Computed values

bare (110) face of molybdenum, reaction [C5H7O2]* + MoCp2H2 → H* + [C5H7O2]MoH(C5H5)2* (MoCp2H2 = bis(cyclopentadienyl)dihydridomolybdenum) at a full inhibitor layer of acetylacetone (enol) (bound by Hacac → C5H7O2* + ½ H2; 3.3 per nm²), 1.54 nm² slab cell, gas phase at 10 Pa
functional: transition-state theory on optB88-vdW//r2SCAN+rVV10
remark: not checked against measurements; from a constrained structure, not a true saddle; its electronic state is in doubt; the final products' energy is unknown; with estimated vibrations
log10(r<sub>net</sub> / s⁻¹) per site at 150 °C, competing reactions neglected: -68.6
log10(r<sub>net</sub> / s⁻¹) per site at 250 °C, competing reactions neglected: -55.7
log10(r<sub>net</sub> / s⁻¹) per site at 350 °C, competing reactions neglected: -47.0

rearranged OH-terminated amorphous InGaZnO<sub>4</sub> after adsorption of 6.9 HCl/nm², surface unit cell of 1.16 nm²
functional: r2SCAN+rVV10
remark: a rebuilt layer, which a real surface needn't reach; one patch of a glass that a learned potential made
number of severed backbonds in the slab cell: 10

fragmentation of surface-bound Ru(cyclo[C(CH<sub>2</sub>CH<sub>2</sub>)CHCHCHCHCH])(chd) into Ru(chd) and cyclo[C(CH<sub>2</sub>CH<sub>2</sub>)CHCHCHCHCH] adsorbates on ruthenium (10-15), chd: 1,3-cyclohexadiene
functional: optB88-vdW//rev-vdW-DF2
remark: the same calculation in rev-vdW-DF2 missed its lab check; a bond is so stretched that an adsorbate may be little more than its pieces; no saddle, and the path may rise further; the top lies below the separated reactants or products
peak energy of the proposed reaction pathway with respect to the adsorbed reactant: -0.02 eV

breaking of the Y-O bond in a cluster model of Y<sub>2</sub>O<sub>3</sub>, Y(OH)<sub>2</sub>(H<sub>2</sub>O)-OY(OH)<sub>2</sub>(H<sub>2</sub>O), on reaction with HF<sub>2</sub>⁻ in the aqueous phase, 3 additional explicit water molecules, 1 M etchant, alternative to the lowest pathway found, incoming group binds to the metal first
functional: LC-ωPBE-D3(BJ)/SMD//B3LYP-D4
remark: this method missed its lab check; the metal has fewer neighbors than in many solids, so may react far more easily than its film; the metal may hold too few waters; ωB97M-V's barriers on metals are below measured ones; forms with a further bridge, which can be much lower, were left out
effective activation Gibbs energy at 25 °C (maximum rise above the lowest preceding minimum, reactants included): 47.8 kJ mol⁻¹

elemental silicon-I, (Ge<sub>Si</sub>–V<sub>Si</sub>) defect complex, total magnetic moment 1 μB for q = -1 and 0 μB for q = -2, metastable configuration at q = -1
functional: DD-r2SCAN
configuration-coordinate difference ΔQ between the q = -1 and q = -2 equilibrium geometries: 6.06 amu^½ Å
ΔR<sub>max</sub> between charge states -1 and -2: 0.74 Å

Al (aluminium) (space group Fm-3m), cleavage fracture along a (111) sheet of O_i defects, O areal density 3.63 nm⁻², i.e. 1 per 4 in-plane primitive cells, uncharged cell, interlayer spacing 2.30 Å at the cut
functional: r2SCAN meta-GGA
remark: not checked against measurements
relaxed ΔW<sub>sep</sub> per O atom (bulk-to-surface E<sub>seg</sub>, negative if embrittling): -1.10 eV
relative change in relaxed work of separation with respect to the pure crystal: -33.8 %
relaxed W<sub>sep</sub> (total for the two surfaces): 1.252 J/m²

4H-carborundum, point defect Zn<sub>Si</sub>, 4H polytype, charge 0, spin 1, on the hexagonal site of Si, about Cs symmetry, nucleus: Si with 4 C at 1.87 to 1.90 Å, 3.71 Å from the atom with the most spin, mean of 2 alike
functional: DD-PBE0 on HSE06 geometries
remark: rough, as it's sensitive to the k-mesh; the isotropic part lacks core polarization
isotropic hyperfine interaction with the ²⁹Si nucleus: 10.9 MHz
anisotropic HF interaction constant b for ²⁹Si (defined by A∥ = a + 2b): -1.15 MHz

Ge(100)-(2×1) surface made up of H–Ge–Ge–OH dimers with all OH groups on one side of the row, band of the Si-O stretch of O bonded to Ge and Si (mixed with the Ge-O stretch of O bonded to Ge and Si; one mode per cell) at the reacting site after the step O-H* + SiMe3(NMe2) → O-SiMe3* + HNMe2, 1.3 nm² supercell
functional: DFT (PBEsol)
remark: the product may have lower forms
harmonic frequency ω: 865 cm^-1

alpha-quartz silicon(IV) oxide, (O<sub>i</sub>–O<sub>i</sub>) defect complex, charge 0, spin 1, about C1 symmetry, nucleus: Si with 4 O at 1.60 to 1.62 Å, 2.82 Å from the atom with the most spin
functional: r2SCAN on HSE06 geometries
remark: the isotropic part lacks core polarization
isotropic hyperfine interaction with the ²⁹Si nucleus: -0.59 MHz
anisotropic HF interaction constant b for ²⁹Si (defined by A∥ = a + 2b): -0.49 MHz

reaction RhCp(CO)2* → Rh(cyclo[CCHCHCHCH])(CO)2* + H* on Rh(111) precovered with 10.2 O per nm², 1.57 nm² surface supercell
functional: rev-vdW-DF2
breaking C-H bond distance at the TS: 1.65 Å
absolute value of the transition-state imaginary frequency, frozen slab: 762 cm^-1
transition-state net Bader charge of the adsorbate: 0.24 e
ZPE(TS) − ZPE(reactant state): -0.17 eV

bare (110) face of tungsten, reaction MoCl5 → MoCl4* + Cl* at a full inhibitor layer of diethyl sulfide (bound by Et2S → C2H5S* + C2H5*; 2.7 per nm²), less one molecule per cell,, 1.48 nm² slab cell, gas phase at 10 Pa
functional: transition-state theory on optB88-vdW//r2SCAN+rVV10
remark: not checked against measurements; no saddle was found; the inhibitors move aside, over an unknown barrier; the products lie above the transition state; with estimated vibrations
lg(r<sub>f</sub> / s⁻¹) per site, reverse reaction excluded, T = 400 °C: 4.1

monoclinic HfO2 (space group P21/c), Al on Hf's site next to interstitial H, charge -1, spin 1/2, about C1 symmetry, nucleus: Hf with 7 O at 2.05 to 2.36 Å and 1 H at 2.56 Å, with the most spin
functional: HSE06 hybrid DFT
remark: this charge is never the stable one
net unpaired spin inside the atomic Voronoi polyhedron: 0.283 electrons
s-projected spin magnetization within the atom's PAW sphere: 0.002 electrons
p contribution to the site's PAW-sphere spin magnetisation: 0.003 electrons
d-orbital spin population in the atom's PAW sphere: 0.250 electrons